MgCdO2 [Pmmn], (010) surface, 9.0 Å film; SevenNet-0+D3(BJ) (machine-learned potential); γ_surf 0.95 J m-2
KNaNbOF5(1 0 0) slab [P4/nmm, no. 129], film thickness 6.0 Å; PBEsol; γ_surf 0.22 J m-2
Au2Ag8Zn(1 1 0) slab [C2/m, no. 12], film thickness 7.8 Å; PET-MAD-S 1.6 (machine-learned potential); γ_surf 1.13 J m-2
PdNiGe [P-62m], (10-10) surface, 16.1 Å film; HSE12s (remark: doubtful: it includes the strain energy of another functional's geometry); γ_surf 1.61 J m-2
Ag2SnS2Se(1 0 0) slab [Cmc21, no. 36], film thickness 18.3 Å; HSE06; γ_surf 0.12 J m-2
PdNiAuIn2(11-20) slab [P3m1, no. 156], film thickness 4.3 Å; PBEsol; γ_surf 1.09 J m-2
SbP5(0 0 1) slab [P21/m, no. 11], film thickness 16.3 Å; SevenNet-l3i5 (machine-learned potential); γ_surf 0.22 J m-2
HfNb2IrO8(1 0 0) slab [Cmmm, no. 65], film thickness 10.2 Å; MACE-MPA-0 (machine-learned potential); γ_surf 1.21 J m-2
Ru5Co2(11-20) slab [R-3m, no. 166], film thickness 6.6 Å; PET-OMat-S (machine-learned potential); γ_surf 2.55 J m-2
SrHfIr2Al(1 0 0) slab [I-4m2, no. 119], film thickness 4.2 Å; r²SCAN; γ_surf 1.40 J m-2
WMoCrC3(11-20) slab [P3m1, no. 156], film thickness 5.7 Å; MACE-MPA-0 (machine-learned potential); γ_surf 3.10 J m-2
Ba2SeTe [R-3m], (11-20) surface, 4.8 Å film; HSE06; γ_surf 0.45 J m-2
Cd5STe4 [R3m], (11-20) surface, 6.8 Å film; LDA (remark: doubtful: it includes the strain energy of another functional's geometry); γ_surf 0.35 J m-2
Ti3Ru4Al(1 0 0) slab [I4/mmm, no. 139], film thickness 10.7 Å; SOGGA (remark: doubtful: it includes the strain energy of another functional's geometry); γ_surf 2.95 J m-2
ordered AlP0.5Sb0.5(11-20) slab [R3m, no. 160], film thickness 10.3 Å; r2SCAN+D3(BJ)-ATM+SOC (remark: doubtful: it includes the strain energy of another functional's geometry); γ_surf 0.74 J m-2
Y5ScAl4 [P4/mmm], (110) surface, 7.5 Å film; r2SCAN+SOC (remark: doubtful: it includes the strain energy of another functional's geometry); γ_surf 1.20 J m-2
Y6BS5(0 1 0) slab [C2/m, no. 12], film thickness 11.6 Å; r2SCAN+SOC (remark: doubtful: it includes the strain energy of another functional's geometry); γ_surf 1.06 J m-2
AgCd2GaSe4(1 0 0) slab [I-42m, no. 121], film thickness 9.0 Å; LDA (remark: doubtful: it includes the strain energy of another functional's geometry); γ_surf 0.75 J m-2
CrB-type MnB(0 0 1) slab, film thickness 17.6 Å; LDA (remark: doubtful: it includes the strain energy of another functional's geometry); γ_surf 3.75 J m-2
Ca5LaN4(0 1 0) slab [C2/m, no. 12], film thickness 5.4 Å; r2SCAN+SOC (remark: doubtful: it includes the strain energy of another functional's geometry); γ_surf 1.13 J m-2
Sr2Pb(1 1 0) slab [Pnma, no. 62], film thickness 9.1 Å; rev-vdW-DF2 (remark: doubtful: it includes the strain energy of another functional's geometry); γ_surf 0.67 J m-2
La4AuBr5(0 1 0) slab [C2/m, no. 12], film thickness 4.1 Å; vdW-DF2 (remark: doubtful: it includes the strain energy of another functional's geometry); γ_surf 0.56 J m-2
Rb2AuCl(10-10) slab [R-3m, no. 166], film thickness 8.1 Å; PBEsol; γ_surf 0.24 J m-2
MgNi3(0001) slab [P63/mmc, no. 194], film thickness 8.2 Å; SOGGA (remark: doubtful: it includes the strain energy of another functional's geometry); γ_surf 1.94 J m-2
Fe3Co3Pt2Ni2(1 1 0) slab [P4mm, no. 99], film thickness 5.9 Å; r²SCAN; γ_surf 2.36 J m-2
MgTi4N5(0 0 1) slab [Immm, no. 71], film thickness 7.5 Å; r2SCAN+rVV10; γ_surf 3.54 J m-2
InGa3N4 [I-42m], (100) surface, 11.6 Å film; MACE-MPA-0 (machine-learned potential); γ_surf 1.99 J m-2
Cr3Ru(1 1 0) slab [P4/mmm, no. 123], film thickness 8.0 Å; PBEsol (remark: doubtful); γ_surf 3.27 J m-2
Mg2Ga2Al3(1 0 0) slab [C2/m, no. 12], film thickness 9.4 Å; HSE06 (remark: doubtful: it includes the strain energy of another functional's geometry); γ_surf 0.72 J m-2
IrRh4(10-11) slab [R-3m, no. 166], film thickness 6.9 Å; PET-OMAD-S (machine-learned potential); γ_surf 2.64 J m-2
La4PdAg3(1 1 0) slab [P4/mmm, no. 123], film thickness 5.3 Å; AM05 (remark: doubtful: it includes the strain energy of another functional's geometry); γ_surf 0.92 J m-2
Sc4PtIn3(1 1 0) slab [P4/mmm, no. 123], film thickness 9.1 Å; MACE-MPA-0 (machine-learned potential); γ_surf 0.98 J m-2